Simulation summary

compound; symmetry; system; theory; result; experimental value
Ga₃P₂Bi; P3m1; -; MVS; density of states within about 0.2 eV of the Fermi level 0.035 states/eV per atom; -
CuCa₂Sr; P4mm; -; PBEsol; elastic Debye temperature 214.4 K; -
Ga₂In₂Y; I4/mmm; -; HSE06; computed band gap 0.00 eV; -
Ta2C; R-3m; on the lattice of Zr2C; HSEsol; computed band gap 0.00 eV; unstrained Ta2C (hexagonal L'3 type, P63/mmc): band gap 0 eV (a metal, no gap)